DFT results

[WC] ordered Hf0.5Ti0.5N (P4/mmm, #123), +1% biaxial strain in the (100) plane, other dimensions held: electronic density of states near the Fermi level (within about 0.2 eV) = 0.406 states/eV per atom, average Fermi velocity = 7.439 10⁵ m/s